Computed values

According to PBE0-D3(BJ)/SMD//B3LYP-D4, HF2⁻-induced rupture of the Si–O linkage of Si(OH)3-OH in aqueous medium (6 extra explicit H2O, [etchant] = 1 M, associative pathway) (remark: this method missed its lab check) has a Gibbs free energy of activation ΔG‡ at 25 °C for the greatest climb from the reactants or any previously reached minimum of 50.8 kJ/mol and a log10 of the reaction rate per bond in 1/s from the Eyring equation at 25 °C with 1 M etchant of 3.9.